First-principles data

Within r²SCAN, ZrZnCuIn (space group F-43m) is found to have a density of states within about 0.2 eV of the Fermi level of 0.344 states/eV per atom, a mean Fermi velocity of 5.041 10⁵ m/s, a Drude plasma energy (mean over directions) of 4.144 eV and a resistivity times mean free path, ρλ (mean over directions) of 17.78 10⁻¹⁶ Ω m².

Co2FeZn (space group P4/mmm) was studied in LDA, where its density of states within about 0.2 eV of the Fermi level equals 0.953 states/eV per atom, its mean Fermi velocity equals 2.139 10⁵ m/s, its spin polarisation near the Fermi level equals -53.34 % and its largest spin moment on one atom equals 2.615 μB.

Within PBEsol, TaW6 (space group R-3m) is found to have a density of states within about 0.2 eV of the Fermi level of 0.394 states/eV per atom, a shear modulus (Hill average) of 148.3 GPa, a Young's modulus (Hill average) of 383.2 GPa, an elastic constant C11 of 499.2 GPa, an elastic constant C12 of 204.5 GPa and an elastic constant C13 of 216.7 GPa.

Within HSE06, BaCaLi2P2 (space group P-3m1) is found to have a calculated band gap of 1.39 eV.

Within SCAN+rVV10, SrPb2Br5Cl (space group Cm) (remark: doubtful) is found to have a hole mass (harmonic mean over directions) of 2.918 m_e.

Within LAK, Y3MoO6 (space group R-3) is found to have a calculated band gap of 2.22 eV.

Within PBEsol, MgAl2Se4 (space group I-42m) (remark: doubtful) is found to have a hole mass (harmonic mean over directions) of 0.875 m_e.

Hg7S4Se3 (space group R3m) was studied in HSE06, where its calculated band gap equals 0.00 eV.

Pb4Cd2SnTe7 (space group R3m) was studied in MACE-MPA-0 (machine-learned potential), where its lowest optical phonon at the zone centre (negative if imaginary) equals 17.05 cm⁻¹.

Ca2RuIrGaSi (space group Pmm2) was studied in rev-vdW-DF2, where its density of states within about 0.2 eV of the Fermi level equals 0.330 states/eV per atom.

InO (space group I4/mmm) (+2% biaxial strain in the (001) plane, other dimensions held) was studied in LDA, where its calculated band gap equals 0.33 eV.

Within HSE06, HfNi2Si2 (space group I4/mmm) is found to have a density of states within about 0.2 eV of the Fermi level of 0.316 states/eV per atom.

Sr2Ca2SbBiO (space group I4mm) (+2% uniaxial strain along [001], other dimensions held) was studied in PBEsol, where its calculated band gap equals 0.75 eV.

TiMo3 (space group Fm-3m) was studied in r2SCAN+D3(BJ)-ATM, where its formation energy equals -0.10 eV per atom.

VPd2Au (space group P4/mmm) (-1.5% uniaxial strain along [100]) was studied in r²SCAN, where its volume equals 15.0 Å³ per atom.

Within LDA, VPdNi2Ge2 (space group P4mm) (at 15 GPa) is found to have a volume of 12.0 Å³ per atom.

Within PBE0-1/3, Na2InGaSe4 (space group I-4) (at 0.5 GPa) is found to have a calculated smallest direct gap of 3.856 eV.

Within PBEsol, ScAgSn (space group F-43m) is found to have a density of states within about 0.2 eV of the Fermi level of 0.144 states/eV per atom.

Within r2SCAN+D3(BJ), BaBi2O4 (space group C2/m) is found to have a shortest distance from Bi to its first shell of neighbours of 2.019 Å and a longest distance from Bi to its first shell of neighbours of 2.314 Å.

Within r²SCAN, Hf3Fe2Ni (space group P4/mmm) (+2% uniaxial strain along [100]) is found to have a calculated band gap of 0.00 eV.

Ga2GeSe (space group I-42d) (at 2 GPa) was studied in MACE-MPA-0+D3(BJ) (machine-learned potential) (remark: without LO-TO splitting), where its highest zone-center phonon frequency equals 277 cm⁻¹.

Within rVV10, Al2SeS (space group P2/m) is found to have a calculated band gap of 1.17 eV.

SrIr2O6 (space group P-31m) was studied in HSE06 (remark: doubtful: it includes the strain energy of another functional's geometry), where its formation energy equals -1.20 eV per atom.

Ge2STeSe2 (space group Cm) was studied in r2SCAN+D3(BJ), where its formation energy equals -0.22 eV per atom.